DFT results

When the (111) tetragonal SrAg2Bi2 surface [P4/nmm, no. 129] is calculated with r2SCAN, the surface energy per unit area is 0.50 J m-2. We ran r2SCAN+rVV10 on tetragonal InAs [P4_2/mnm, no. 136] and found that its magnetization M is 0.00 μB/atom. When Ca3Ir2O9 [R-3c] is calculated with HSE06, the calculated Eg (direct) is 2.08 eV and the calculated band gap with SOC is 1.78 eV. We ran HSE06 with spin-orbit coupling where it matters, over all directions on MgSnSb2 [I-42d] and found that its effective mass of electrons is 0.09 mₑ. We ran HSEsol, of the electrons alone, at long wavelengths on monoclinic Cs2Mg3SnP4 [Cm, no. 8] and found that its refractive index anisotropy (Δn) is 0.304 and its optical index n is 2.553. When the (001) orthorhombic Sc3Zr2In3 surface [Immm, no. 71] is calculated with r2SCAN, the surface energy per unit area is 1.03 J m-2. Experimentally, AgGaTe2 (I-42d) has a band gap of 1.35 eV (chalcopyrite) and a density of 6.05 g/cm³ (chalcopyrite, X-ray). When chalcopyrite AgGaTe2 is calculated with HSE06, the calculated Eg (direct) is 1.19 eV, the volumetric mass density is 5.82 g/cm3 and the formation energy ΔEcp relative to the most competing phases is -61 meV/atom. We ran HSE06 on Sn2O3 [P21/c] and found that its mean atomic volume is 15.3 Å³ per atom.